We ran DFT-PBE on 2H-YCuO2 (at a pressure of 9 GPa) and found that its V/N is 15 Å^3/atom. When Mo3N2 [R-3m] is calculated with DFT-PBE, the V/N is 11 Å^3/atom.